Relaxed structures from a DFT study of Fe on Os's site at the I2 stacking fault on (0001) in Os (P63/mmc)

They can include metastable forms and reference structures, such as a clean host or a free molecule. Learned potentials proposed many of the starting structures, and made any amorphous part.

A guest at one site (FeOs143, net moment 2.1 μB), relaxed in r2SCAN:
144
Lattice="8.2144 -4.7426 0 0 9.4852 0 -1.3691 -0.7904 25.9871" pbc="T T T"
Os 6.852 -3.949 2.116
Os 2.732 -1.578 2.116
Os 5.475 -1.581 2.115
Fe 1.37 0.791 2.118
Os 4.099 0.793 2.116
Os 6.844 0.79 2.116
Os 0 3.155 2.116
Os 2.737 3.154 2.116
Os 5.476 3.161 2.115
Os 1.368 5.532 2.115
Os 4.107 5.532 2.116
Os 0.006 7.909 2.116
Os 4.107 -2.372 4.274
Os 6.849 -2.374 4.269
Os 0.01 0.006 4.278
Os 2.726 0.006 4.277
Os 5.476 -0.001 4.274
Os 1.368 2.357 4.277
Os 4.102 2.368 4.269
Os 6.844 2.371 4.274
Os 0 4.743 4.274
Os 2.737 4.743 4.274
Os 5.475 4.741 4.274
Os 1.368 7.119 4.269
Os 6.847 -3.952 6.443
Os 2.738 -1.58 6.443
Os 5.478 -1.581 6.438
Os 1.369 0.791 6.436
Os 4.106 0.79 6.443
Os 6.846 0.791 6.443
Os 0.001 3.161 6.443
Os 2.737 3.161 6.443
Os 5.476 3.161 6.439
Os 1.369 5.534 6.438
Os 4.108 5.533 6.443
Os 0 7.905 6.443
Os 4.108 -2.371 8.582
Os 6.847 -2.371 8.579
Os 0 0 8.584
Os 2.739 0 8.584
Os 5.477 0.001 8.582
Os 1.37 2.372 8.584
Os 4.108 2.372 8.579
Os 6.847 2.372 8.582
Os 0.001 4.743 8.582
Os 2.739 4.743 8.582
Os 5.478 4.743 8.582
Os 1.37 7.115 8.579
Os 6.842 -3.957 10.747
Os 2.736 -1.583 10.747
Os 5.471 -1.581 10.743
Os 1.364 0.787 10.739
Os 4.104 0.786 10.747
Os 6.84 0.787 10.743
Os -0.003 3.161 10.747
Os 2.733 3.162 10.747
Os 5.474 3.16 10.745
Os 1.366 5.529 10.743
Os 4.102 5.53 10.743
Os -0.006 7.904 10.747
Os 5.482 -3.16 13.001
Os 1.375 -0.792 13
Os 4.11 -0.789 12.998
Os 6.851 -0.79 13
Os 0.002 1.587 13
Os 2.744 1.584 13.002
Os 5.479 1.585 12.999
Os 1.372 3.953 12.998
Os 4.112 3.952 12.999
Os 6.847 3.953 12.998
Os 0.005 6.328 13.001
Os 2.741 6.328 13
Os 4.106 -2.372 15.162
Os 6.844 -2.372 15.161
Os -0.001 -0.001 15.164
Os 2.737 0 15.162
Os 5.475 -0.001 15.162
Os 1.368 2.37 15.162
Os 4.106 2.371 15.162
Os 6.845 2.371 15.161
Os -0.001 4.742 15.162
Os 2.737 4.742 15.162
Os 5.475 4.742 15.161
Os 1.368 7.113 15.161
Os 5.476 -3.162 17.304
Os 1.369 -0.79 17.302
Os 4.107 -0.791 17.303
Os 6.845 -0.79 17.303
Os 0 1.581 17.302
Os 2.738 1.581 17.304
Os 5.476 1.58 17.303
Os 1.369 3.952 17.303
Os 4.107 3.952 17.303
Os 6.845 3.952 17.301
Os -0.001 6.323 17.304
Os 2.738 6.323 17.303
Os 4.108 -2.371 19.473
Os 6.846 -2.371 19.47
Os 0.001 0 19.478
Os 2.739 0.001 19.47
Os 5.477 0.001 19.474
Os 1.37 2.371 19.47
Os 4.108 2.372 19.472
Os 6.847 2.372 19.471
Os 0.001 4.743 19.473
Os 2.739 4.743 19.474
Os 5.478 4.743 19.471
Os 1.369 7.114 19.47
Os 5.477 -3.161 21.638
Os 1.37 -0.79 21.632
Os 4.108 -0.79 21.633
Os 6.846 -0.79 21.633
Os 0.001 1.582 21.632
Os 2.738 1.581 21.638
Os 5.477 1.581 21.633
Os 1.37 3.952 21.633
Os 4.108 3.953 21.633
Os 6.846 3.952 21.632
Os 0.001 6.324 21.638
Os 2.739 6.324 21.633
Os 4.108 -2.371 23.792
Os 6.846 -2.372 23.788
Os 0 0 23.794
Os 2.738 -0.001 23.788
Os 5.476 0 23.789
Os 1.368 2.371 23.788
Os 4.107 2.371 23.792
Os 6.845 2.372 23.788
Os 0 4.743 23.792
Os 2.738 4.743 23.789
Os 5.477 4.742 23.788
Os 1.369 7.115 23.788
Os -1.358 -0.784 25.944
Os 1.357 -0.784 25.945
Os 4.108 -0.791 25.949
Os 6.846 -0.789 25.949
Os 0 1.567 25.945
Os 5.475 1.581 25.949
Os 1.369 3.953 25.949
Os 4.107 3.951 25.949
Os 2.739 6.323 25.949
Os 5.481 -3.165 25.954
Os 2.733 1.578 25.953
Os 0 6.329 25.954

A guest at one site (FeOs143, net moment 2.6 μB), relaxed in r2SCAN:
144
Lattice="8.2144 -4.7426 0 0 9.4852 0 -1.3691 -0.7904 25.9871" pbc="T T T"
Os 6.845 -3.952 2.116
Os 2.737 -1.581 2.114
Os 5.476 -1.582 2.118
Os 1.368 0.79 2.125
Os 4.106 0.79 2.115
Os 6.844 0.79 2.118
Os -0.001 3.161 2.114
Os 2.737 3.161 2.115
Os 5.475 3.161 2.116
Os 1.368 5.533 2.118
Os 4.106 5.532 2.118
Os -0.001 7.904 2.116
Os 4.106 -2.372 4.278
Os 6.844 -2.371 4.285
Os -0.001 0 4.275
Os 2.737 0 4.275
Os 5.476 -0.001 4.277
Os 1.368 2.371 4.275
Os 4.106 2.371 4.285
Os 6.844 2.37 4.277
Os -0.001 4.742 4.278
Os 2.737 4.742 4.277
Os 5.474 4.742 4.277
Os 1.368 7.113 4.285
Os 6.849 -3.954 6.444
Os 2.738 -1.577 6.443
Os 1.369 0.79 6.448
Os 4.104 0.788 6.445
Os 6.845 0.79 6.445
Os 0.003 3.16 6.443
Os 2.735 3.16 6.445
Os 4.107 5.533 6.445
Os 0 7.908 6.444
Os 5.478 -1.582 6.452
Os 5.475 3.161 6.451
Os 1.369 5.535 6.452
Os 4.109 -2.372 8.582
Os 6.855 -2.376 8.594
Os 0.012 0.007 8.592
Os 2.727 0.007 8.594
Os 5.479 0.001 8.581
Os 1.37 2.358 8.594
Os 4.099 2.367 8.594
Os 6.846 2.371 8.581
Os 0 4.744 8.582
Os 2.74 4.745 8.581
Os 5.476 4.743 8.581
Os 1.37 7.125 8.594
Os 6.819 -3.964 10.749
Os 2.755 -1.595 10.749
Os 5.467 -1.581 10.745
Os 6.841 0.789 10.74
Os -0.004 3.184 10.749
Os 5.478 3.163 10.745
Os 1.364 5.525 10.745
Os 4.104 5.53 10.74
Os -0.024 7.887 10.749
Fe 1.366 0.788 10.765
Os 4.124 0.778 10.75
Os 2.736 3.183 10.75
Os 5.493 -3.154 13.002
Os 1.373 -0.803 12.998
Os 4.099 -0.782 12.99
Os 6.851 -0.8 13.002
Os -0.009 1.591 12.998
Os 2.754 1.59 12.998
Os 5.469 1.588 13.002
Os 1.372 3.941 12.99
Os 4.109 3.943 13.002
Os 6.861 3.961 12.992
Os 0.015 6.334 13.002
Os 2.733 6.333 13.002
Os 4.108 -2.372 15.161
Os 6.848 -2.373 15.154
Os 0.002 0.001 15.157
Os 2.735 0.001 15.157
Os 5.476 -0.002 15.161
Os 1.368 2.368 15.157
Os 4.103 2.369 15.155
Os 6.843 2.371 15.161
Os 0 4.744 15.161
Os 2.737 4.744 15.161
Os 5.474 4.741 15.161
Os 1.369 7.117 15.154
Os 5.476 -3.162 17.3
Os 1.369 -0.789 17.301
Os 4.106 -0.79 17.296
Os 6.845 -0.79 17.3
Os 0.001 1.58 17.301
Os 2.736 1.58 17.302
Os 5.476 1.58 17.299
Os 1.369 3.951 17.296
Os 4.106 3.952 17.299
Os 6.847 3.953 17.296
Os 0 6.324 17.3
Os 2.738 6.323 17.3
Os 4.108 -2.371 19.47
Os 6.846 -2.371 19.467
Os 0 0 19.472
Os 2.739 0 19.47
Os 5.477 0 19.471
Os 1.37 2.372 19.47
Os 4.108 2.372 19.467
Os 6.846 2.372 19.47
Os 0.001 4.743 19.47
Os 2.738 4.743 19.471
Os 5.478 4.743 19.47
Os 1.37 7.114 19.467
Os 5.477 -3.161 21.631
Os 1.37 -0.79 21.632
Os 4.108 -0.79 21.628
Os 6.846 -0.79 21.63
Os 0.001 1.581 21.632
Os 2.739 1.581 21.632
Os 5.477 1.581 21.629
Os 1.37 3.953 21.628
Os 4.108 3.953 21.629
Os 6.846 3.953 21.629
Os 0.001 6.324 21.631
Os 2.739 6.324 21.63
Os 4.108 -2.371 23.787
Os 6.845 -2.371 23.784
Os 0 0 23.789
Os 2.739 0 23.786
Os 5.476 0 23.788
Os 1.369 2.372 23.786
Os 4.107 2.371 23.785
Os 6.845 2.371 23.786
Os 0 4.743 23.787
Os 2.738 4.743 23.788
Os 5.476 4.743 23.786
Os 1.369 7.114 23.784
Os 5.476 -3.162 25.949
Os 1.369 -0.791 25.946
Os 4.107 -0.79 25.947
Os 6.845 -0.79 25.949
Os 0 1.581 25.946
Os 2.737 1.58 25.95
Os 5.476 1.581 25.948
Os 1.369 3.952 25.947
Os 4.107 3.952 25.948
Os 6.846 3.952 25.945
Os 0 6.324 25.949
Os 2.738 6.323 25.949

A guest at one site (FeOs143, net moment 2 μB), relaxed in r2SCAN:
144
Lattice="8.2144 -4.7426 0 0 9.4852 0 -1.3691 -0.7904 25.9871" pbc="T T T"
Os 6.844 -3.952 2.117
Os 2.736 -1.581 2.123
Os 5.475 -1.581 2.117
Os 1.369 0.791 2.116
Os 4.106 0.79 2.117
Os 6.845 0.79 2.116
Os -0.001 3.16 2.123
Os 2.738 3.161 2.117
Os 5.477 3.162 2.123
Os 1.368 5.532 2.117
Os 4.107 5.533 2.116
Os -0.001 7.903 2.117
Os 4.106 -2.371 4.282
Os 6.844 -2.372 4.276
Os -0.001 0 4.285
Os 2.738 0 4.276
Os 5.476 0 4.278
Os 1.369 2.371 4.276
Os 4.107 2.371 4.282
Os 6.845 2.37 4.277
Os -0.001 4.741 4.282
Os 2.738 4.742 4.278
Os 5.475 4.743 4.277
Os 1.368 7.113 4.276
Os 6.858 -3.959 6.439
Os 2.732 -1.577 6.45
Os 5.476 -1.58 6.447
Os 1.358 0.784 6.438
Os 4.108 0.79 6.447
Os 6.845 0.79 6.447
Os 0 3.155 6.45
Os 2.738 3.162 6.447
Os 5.483 3.166 6.45
Os 1.37 5.532 6.447
Os 4.107 5.533 6.447
Os 0 7.919 6.439
Os 4.107 -2.37 8.584
Os 6.854 -2.378 8.585
Fe -0.001 -0.001 8.588
Os 2.727 -0.003 8.585
Os 5.477 0.001 8.584
Os 1.361 2.363 8.585
Os 4.109 2.373 8.584
Os 6.849 2.384 8.586
Os 0.001 4.742 8.584
Os 2.739 4.743 8.584
Os 5.489 4.74 8.586
Os 1.368 7.124 8.585
Os 2.726 -1.581 10.739
Os 5.474 -1.589 10.743
Os 4.099 0.793 10.743
Os 6.847 0.79 10.743
Os -0.006 3.151 10.739
Os 2.737 3.153 10.743
Os 5.477 3.162 10.739
Os 1.361 5.535 10.743
Os 4.108 5.535 10.743
Os 6.835 -3.949 10.759
Os 1.375 0.794 10.762
Os -0.002 7.894 10.759
Os 5.485 -3.166 12.982
Os 1.367 -0.783 12.999
Os 4.118 -0.788 13.002
Os 6.847 -0.781 13.001
Os 0.005 1.575 12.999
Os 2.729 1.576 12.981
Os 5.478 1.577 13
Os 1.376 3.96 13.002
Os 4.105 3.956 13
Os 6.855 3.958 13.001
Os 0.001 6.333 12.982
Os 2.747 6.32 13.001
Os 4.105 -2.371 15.161
Os 6.843 -2.372 15.161
Os -0.001 -0.001 15.163
Os 2.738 0 15.16
Os 5.475 -0.001 15.157
Os 1.369 2.371 15.16
Os 4.107 2.371 15.162
Os 6.845 2.37 15.16
Os -0.001 4.741 15.161
Os 2.737 4.742 15.157
Os 5.475 4.743 15.16
Os 1.367 7.112 15.161
Os 5.476 -3.161 17.299
Os 1.369 -0.792 17.3
Os 4.107 -0.791 17.303
Os 6.845 -0.791 17.302
Os -0.001 1.582 17.3
Os 2.738 1.581 17.298
Os 5.476 1.581 17.301
Os 1.368 3.952 17.303
Os 4.107 3.952 17.301
Os 6.844 3.951 17.302
Os 0 6.323 17.299
Os 2.738 6.324 17.302
Os 4.108 -2.371 19.47
Os 6.846 -2.371 19.472
Os 0 0 19.469
Os 2.738 0.001 19.47
Os 5.477 0 19.466
Os 1.37 2.371 19.47
Os 4.109 2.372 19.472
Os 6.846 2.372 19.47
Os 0.001 4.743 19.47
Os 2.739 4.743 19.466
Os 5.477 4.743 19.47
Os 1.37 7.115 19.472
Os 5.477 -3.161 21.629
Os 1.37 -0.79 21.631
Os 4.108 -0.79 21.632
Os 6.846 -0.79 21.631
Os 0.001 1.581 21.631
Os 2.739 1.581 21.629
Os 5.477 1.581 21.63
Os 1.37 3.953 21.632
Os 4.108 3.953 21.63
Os 6.846 3.953 21.636
Os 0.001 6.324 21.629
Os 2.739 6.324 21.631
Os 4.107 -2.371 23.788
Os 6.845 -2.371 23.789
Os 0.001 0 23.784
Os 2.738 0 23.787
Os 5.476 0 23.786
Os 1.369 2.371 23.787
Os 4.108 2.372 23.789
Os 6.846 2.371 23.786
Os 0 4.742 23.788
Os 2.738 4.743 23.786
Os 5.476 4.743 23.786
Os 1.369 7.114 23.789
Os 5.476 -3.161 25.946
Os 1.369 -0.791 25.946
Os 4.107 -0.79 25.95
Os 6.845 -0.791 25.95
Os 0 1.581 25.946
Os 2.739 1.581 25.948
Os 5.476 1.581 25.946
Os 1.369 3.952 25.95
Os 4.108 3.952 25.946
Os 0 6.324 25.946
Os 2.738 6.324 25.95
Os 6.845 3.952 25.954

A guest at one site (FeOs143, net moment 1.9 μB), relaxed in r2SCAN:
144
Lattice="8.2144 -4.7426 0 0 9.4852 0 -1.3691 -0.7904 25.9871" pbc="T T T"
Os 6.845 -3.954 2.119
Os 2.738 -1.58 2.119
Os 5.476 -1.582 2.121
Os 1.368 0.79 2.124
Os 4.106 0.789 2.119
Os 6.844 0.79 2.117
Os 0.001 3.161 2.119
Os 2.736 3.161 2.119
Os 5.475 3.161 2.121
Os 1.368 5.533 2.121
Os 4.106 5.532 2.117
Os -0.002 7.905 2.119
Os 4.108 -2.372 4.278
Os 6.849 -2.374 4.282
Os 0.011 0.006 4.275
Os 2.725 0.007 4.276
Os 5.476 -0.001 4.278
Os 1.368 2.357 4.276
Os 4.103 2.369 4.281
Os 6.843 2.371 4.278
Os 0 4.744 4.278
Os 2.737 4.743 4.278
Os 5.475 4.741 4.278
Os 1.368 7.118 4.282
Os 6.853 -3.949 6.445
Os 2.734 -1.578 6.445
Os 5.477 -1.581 6.444
Os 4.101 0.794 6.445
Os 6.846 0.791 6.444
Os 0 3.157 6.445
Os 2.738 3.155 6.445
Os 5.477 3.162 6.445
Os 1.369 5.533 6.444
Os 4.108 5.533 6.444
Os 0.006 7.909 6.445
Fe 1.372 0.792 6.45
Os 4.11 -2.372 8.583
Os 6.85 -2.373 8.578
Os 0.016 0.009 8.583
Os 2.723 0.01 8.582
Os 5.479 -0.001 8.583
Os 1.37 2.353 8.582
Os 4.105 2.37 8.578
Os 6.845 2.371 8.583
Os 0.001 4.746 8.583
Os 2.739 4.745 8.583
Os 5.476 4.742 8.583
Os 1.37 7.119 8.578
Os 6.843 -3.964 10.743
Os 2.742 -1.577 10.744
Os 5.467 -1.58 10.74
Os 1.363 0.787 10.739
Os 4.103 0.778 10.742
Os 6.84 0.787 10.744
Os 0.005 3.163 10.744
Os 2.725 3.164 10.742
Os 5.477 3.162 10.742
Os 1.365 5.525 10.74
Os 4.102 5.53 10.744
Os -0.012 7.908 10.743
Os 5.485 -3.158 12.998
Os 1.374 -0.796 13.001
Os 4.109 -0.788 12.996
Os 6.851 -0.793 12.997
Os -0.003 1.588 13.001
Os 2.749 1.587 13.002
Os 5.476 1.585 12.997
Os 4.11 3.95 12.997
Os 1.373 3.953 12.996
Os 6.85 3.955 12.996
Os 0.007 6.33 12.998
Os 2.739 6.33 12.997
Os 4.106 -2.372 15.16
Os 6.844 -2.372 15.16
Os -0.001 0 15.161
Os 2.737 -0.001 15.159
Os 5.476 -0.001 15.161
Os 1.368 2.371 15.159
Os 4.106 2.371 15.16
Os 6.844 2.37 15.16
Os -0.001 4.742 15.16
Os 2.737 4.742 15.161
Os 5.475 4.742 15.16
Os 1.368 7.113 15.16
Os 5.476 -3.162 17.302
Os 1.369 -0.79 17.302
Os 4.107 -0.791 17.3
Os 6.845 -0.79 17.301
Os 0 1.58 17.302
Os 2.737 1.58 17.301
Os 5.476 1.58 17.301
Os 1.369 3.952 17.3
Os 4.107 3.952 17.301
Os 6.845 3.952 17.3
Os -0.001 6.323 17.302
Os 2.738 6.323 17.301
Os 4.108 -2.371 19.471
Os 6.846 -2.371 19.47
Os 0.001 0 19.475
Os 2.739 0 19.471
Os 5.477 0 19.471
Os 1.37 2.372 19.471
Os 4.108 2.372 19.47
Os 6.846 2.372 19.471
Os 0.001 4.743 19.471
Os 2.739 4.743 19.471
Os 5.477 4.743 19.471
Os 1.37 7.114 19.47
Os 5.477 -3.161 21.632
Os 1.37 -0.79 21.631
Os 4.108 -0.79 21.632
Os 6.846 -0.79 21.632
Os 0.001 1.582 21.631
Os 2.739 1.581 21.632
Os 5.477 1.581 21.632
Os 1.37 3.953 21.632
Os 4.108 3.953 21.632
Os 6.846 3.953 21.631
Os 0.001 6.324 21.632
Os 2.739 6.324 21.632
Os 4.107 -2.371 23.789
Os 6.845 -2.371 23.786
Os 0 0 23.792
Os 2.738 0 23.786
Os 5.476 0 23.789
Os 1.369 2.371 23.786
Os 4.107 2.371 23.788
Os 6.846 2.372 23.787
Os 0 4.743 23.789
Os 2.738 4.743 23.789
Os 5.477 4.743 23.787
Os 1.369 7.114 23.786
Os 1.37 -0.791 25.949
Os 4.107 -0.791 25.95
Os 6.845 -0.791 25.95
Os 0 1.582 25.949
Os 5.476 1.581 25.95
Os 1.369 3.952 25.95
Os 4.107 3.952 25.95
Os 6.845 3.952 25.948
Os 2.738 6.323 25.95
Os 5.477 -3.162 25.953
Os 2.737 1.58 25.953
Os 0 6.324 25.953

A guest at one site (FeOs143, net moment 2 μB), relaxed in r2SCAN:
144
Lattice="8.2144 -4.7426 0 0 9.4852 0 -1.3691 -0.7904 25.9871" pbc="T T T"
Os 6.856 -3.96 2.116
Os 2.733 -1.579 2.109
Os 5.474 -1.581 2.114
Os 1.357 0.783 2.117
Os 4.107 0.791 2.114
Os 6.845 0.789 2.114
Os -0.001 3.156 2.109
Os 2.739 3.161 2.114
Os 5.48 3.164 2.109
Os 1.367 5.531 2.114
Os 4.106 5.534 2.114
Os -0.001 7.918 2.116
Os 4.106 -2.371 4.27
Os 6.844 -2.373 4.274
Os -0.001 0 4.267
Os 2.737 0.001 4.274
Os 5.476 0 4.274
Os 1.369 2.37 4.274
Os 4.107 2.371 4.271
Os 6.846 2.371 4.274
Os -0.001 4.741 4.27
Os 2.738 4.742 4.274
Os 5.476 4.744 4.274
Os 1.367 7.114 4.274
Os 6.845 -3.952 6.443
Os 2.738 -1.58 6.439
Os 5.477 -1.58 6.442
Os 1.37 0.791 6.444
Os 4.108 0.79 6.442
Os 6.846 0.791 6.442
Os 0 3.162 6.439
Os 2.738 3.162 6.442
Os 5.477 3.162 6.439
Os 1.37 5.533 6.442
Os 4.108 5.533 6.442
Os 0 7.904 6.443
Os 4.108 -2.371 8.583
Os 6.846 -2.371 8.585
Os 0.001 0.001 8.579
Os 2.739 0.001 8.584
Os 5.477 0.001 8.582
Os 1.37 2.372 8.584
Os 4.108 2.372 8.583
Os 6.846 2.372 8.585
Os 0.001 4.743 8.583
Os 2.739 4.743 8.582
Os 5.478 4.743 8.585
Os 1.37 7.115 8.585
Os 6.84 -3.953 10.746
Os 2.733 -1.583 10.744
Os 5.472 -1.583 10.744
Os 1.366 0.789 10.748
Os 4.103 0.788 10.745
Os 6.842 0.789 10.745
Os -0.005 3.159 10.744
Os 2.734 3.159 10.745
Os 5.471 3.159 10.744
Os 1.365 5.531 10.744
Os 4.104 5.531 10.745
Os -0.003 7.9 10.746
Os 5.48 -3.16 12.999
Os 1.373 -0.787 13
Os 4.112 -0.787 13.001
Os 6.849 -0.787 13.001
Os 0.005 1.583 13
Os 2.741 1.583 13
Os 5.481 1.582 13
Os 1.374 3.955 13.001
Os 4.111 3.955 13
Os 6.85 3.955 13.006
Os 0.004 6.326 12.999
Os 2.743 6.325 13.001
Os 4.106 -2.372 15.163
Os 6.844 -2.372 15.163
Os -0.001 -0.001 15.161
Os 2.737 0 15.163
Os 5.475 -0.001 15.162
Os 1.368 2.371 15.163
Os 4.107 2.371 15.164
Os 6.844 2.371 15.161
Os -0.001 4.742 15.163
Os 2.737 4.742 15.162
Os 5.475 4.742 15.161
Os 1.368 7.113 15.163
Os 5.476 -3.162 17.302
Os 1.369 -0.791 17.302
Os 4.107 -0.791 17.304
Os 6.845 -0.791 17.304
Os -0.001 1.581 17.302
Os 2.738 1.581 17.304
Os 5.476 1.581 17.302
Os 1.369 3.952 17.304
Os 4.107 3.952 17.302
Os 6.845 3.952 17.308
Os 0 6.323 17.302
Os 2.737 6.324 17.304
Os 4.108 -2.371 19.474
Os 6.846 -2.372 19.478
Os 0.002 0.001 19.471
Os 2.739 0.001 19.473
Os 5.477 0.001 19.473
Os 1.37 2.372 19.473
Os 4.109 2.372 19.478
Os 6.846 2.371 19.472
Os 0.001 4.743 19.474
Os 2.739 4.743 19.473
Os 5.476 4.744 19.472
Os 1.369 7.115 19.478
Os 5.477 -3.162 21.633
Os 1.369 -0.789 21.633
Os 4.108 -0.79 21.632
Os 6.846 -0.791 21.637
Os 0.001 1.58 21.633
Os 2.74 1.582 21.637
Os 5.479 1.582 21.634
Os 1.37 3.953 21.632
Os 4.109 3.954 21.634
Os 6.846 3.953 21.638
Os 0 6.324 21.633
Os 2.738 6.324 21.637
Os 4.106 -2.371 23.788
Os 6.845 -2.377 23.793
Os -0.011 -0.007 23.785
Os 2.739 0.001 23.788
Os 5.477 -0.001 23.788
Os 1.371 2.372 23.788
Os 4.112 2.374 23.793
Os 6.845 2.386 23.786
Os 0 4.741 23.788
Os 2.737 4.744 23.788
Os 5.489 4.735 23.786
Os 1.364 7.117 23.793
Os 5.481 -3.164 25.947
Os 1.363 -0.794 25.947
Os 4.107 -0.79 25.947
Os 6.845 -0.79 25.947
Os -0.006 1.577 25.947
Os 2.738 1.581 25.947
Os 5.476 1.587 25.947
Os 4.113 3.949 25.947
Os 1.369 3.952 25.947
Fe 6.844 3.951 25.948
Os 0 6.329 25.947
Os 2.738 6.323 25.947
